First-principles data

GGA-PBEsol gives Nb3V3Fe2 in C2/m an average volume per atom of 13.8 Å3/atom.
SevenNet-l3i5 (machine-learned potential) predicts that intermetallic MnAg3 in Pm-3m (remark: not the ground state; without LO-TO splitting) has a highest Γ-point phonon frequency of 154 cm⁻¹.